Simulation summary

When the product complex of the gas-phase ligand exchange Ru(CH3)Cp(CO)2 + AlH3 → RuHCp(CO)2 + AlH2(CH3) (singlet) is calculated with PW6B95-D3(BJ)//ωB97X-D3(BJ) (remark: not checked against measurements), the enthalpy at 298 K with respect to the infinitely separated reactants is -131.1 kJ mol⁻¹.
When the product complex (PC) of Si(OCH3)3(CH2CH2CH3)(g) + Si(O)(OSiH3)3(g) → Si(OCH3)3(CH2CHCH3)(g) + Si(OH)(OSiH3)3(g) (doublet; second reactant: a molecular model of a non-bridging oxygen, which is an Si-O radical; surface modeled: silica) is calculated with r2SCAN-D4//ωB97X-D3(BJ) (remark: not checked against measurements), the enthalpy at 298 K with respect to the infinitely separated reactants is -166.6 kJ mol⁻¹.